Calculated properties

We ran PBE on hexagonal Ru₂B₃ (space group P6₃/mmc, No. 194) and found that its density of states within about 0.4 eV of the Fermi energy is 0.218 states/eV per atom.
When Cd substituting for Ag (site 3 of 3) in Ag3Cu3Sn2 (space group Pm) (1 in 12) is calculated with PBEsol, the density of states within about 0.4 eV of the Fermi energy is 0.242 states/eV per atom.
When cubic Sn₃SiGe₄ (space group P4̄3m, No. 215) is calculated with PW91, the density of states within about 0.4 eV of the Fermi energy is 0.069 states/eV per atom and the ΔH_mix relative to SiGe (F4̄3m) and SnGe (F4̄3m) is 30.44 meV atom⁻¹.
We ran PBE on monoclinic HfTa₂MoW₂C₆ (space group Pm, No. 6) and found that its density of states within about 0.4 eV of the Fermi energy is 0.378 states/eV per atom.
When the point defect Hf(Ti) (3-fold site) in hexagonal titanium aluminum carbide 312 (space group P6₃/mmc, No. 194) (1 out of 24) is calculated with PBEsol, the density of states within about 0.4 eV of the Fermi energy is 0.320 states/eV per atom.
When the point defect Sn(Ti) in trigonal ZrTi₂N₃ (space group P3̄m1, No. 164) (1 out of 8) is calculated with PBE, the density of states within about 0.4 eV of the Fermi energy is 0.428 states/eV per atom.
We ran PBEsol on the point defect Zr(Nb) in AlB2-type niobium diboride (space group P6/mmm, No. 191) (1 out of 8) and found that its density of states within about 0.4 eV of the Fermi energy is 0.316 states/eV per atom.
We ran PBEsol on the point defect Hᵢ⁰ in copper (27-atom supercell) and found that its density of states within about 0.4 eV of the Fermi energy is 0.284 states/eV per atom.
We ran PBE on tetragonal BaSrTa₂O₆ (space group P4/mmm, No. 123) and found that its density of states within about 0.4 eV of the Fermi energy is 0.242 states/eV per atom.
When Hf4C3N (space group R-3m) is calculated with SCAN, the density of states within about 0.4 eV of the Fermi energy is 0.137 states/eV per atom.
When tetragonal LaBC (space group I4mm, No. 107) is calculated with r2SCAN, the density of states within about 0.4 eV of the Fermi energy is 0.379 states/eV per atom.
When Hf6FeSb2 (space group P-62m) is calculated with PBEsol, the density of states within about 0.4 eV of the Fermi energy is 0.785 states/eV per atom.
When the point defect F(O) (site 1 of 4) in orthorhombic CdSn₅O₆ (space group Pmm2, No. 25) (1 out of 12) is calculated with LDA, the density of states within about 0.4 eV of the Fermi energy is 0.121 states/eV per atom.
When the point defect Cr(Fe) in L12 Pd₃Fe (1 out of 8) is calculated with LDA (VWN), the density of states within about 0.4 eV of the Fermi energy is 1.103 states/eV per atom, the spin polarization near the Fermi level is -30.74 %, the net spin magnetization integrated over the cell is 33.2 μB and the max. atomic spin moment m_s is 3.322 μB.
When a neutral Ge-on-C antisite in Ge3C (space group R3m) (28-atom cell) is calculated with LDA, the density of states within about 0.4 eV of the Fermi energy is 0.114 states/eV per atom.
We ran PBE on C substituting for N (next to 6 Hf) in Hf3InN4 (space group Pm-3m) (1 in 16) and found that its density of states within about 0.4 eV of the Fermi energy is 0.274 states/eV per atom.